When Rb2KAu3Bi2 [R-3m, #166] (under an applied pressure of 3 GPa) is calculated with r2SCAN meta-GGA (remark: doubtful), the mean electronic relative permittivity is 11.18 and the long-wavelength refractive index (mean over directions) is 3.343. We ran DFT (PBEsol) on Sr6S5Se [C2/m, #12] (+1.5% equibiaxial strain in (001)) and found that its calculated smallest direct gap is 2.658 eV. We ran rVV10 on Ti3SeO5 [P31m, #157] and found that its hole mass (harmonic mean over directions) is 1.557 m_e. We ran GFN1-xTB (tight binding) on Pb3ZnSe2Te2 [R3m, #160] (remark: without LO-TO splitting) and found that its highest zone-center phonon is 179 cm-1. We ran r2SCAN+SOC on Ag6Al [C2/m, #12] (remark: doubtful: it includes the strain energy of another functional's geometry) and found that its formation energy is 0.0 eV/atom. We ran DFT-LDA on La2MnO4 [I4/mmm, #139] (remark: not the ground state) and found that its density of states within about 0.2 eV of the Fermi level is 0.427 states/eV per atom, its spin polarisation near the Fermi level is -75.97 % and its largest spin moment on one atom is 3.283 μB. We ran DFT-LDA on TiRh2Al [P4/mmm] and found that its volume is 14 Å³/atom. We ran DFT (PBEsol) on ordered Zn0.5Cd0.5Ga2O4 [C2/m, #12] and found that its transverse speed of sound in a polycrystal is 3.349 km/s and its elastic Debye temperature is 504.9 K. We ran HSE06 hybrid DFT on BaCu2Al [R-3m] (+2.25% uniaxial strain along [0001], other dimensions held) (remark: without LO-TO splitting) and found that its highest zone-center phonon is 293 cm-1. We ran r2SCAN+D4 on Rb2K2BeAsP [R3m, #160] and found that its lowest optical phonon at the zone centre (negative if imaginary) is 37.30 cm⁻¹, its mean electronic relative permittivity is 4.116 and its long-wavelength refractive index (mean over directions) is 2.029. When infinite-layer CaCuO2 is calculated with HSE06 hybrid DFT, the lowest optical phonon at the zone centre (negative if imaginary) is 161.9 cm⁻¹. When ordered In0.5Ga0.5Se0.75Te0.25 [Cm, #8] (+2% equibiaxial strain in (100)) is calculated with rVV10, the lowest optical phonon at the zone centre (negative if imaginary) is 40.46 cm⁻¹.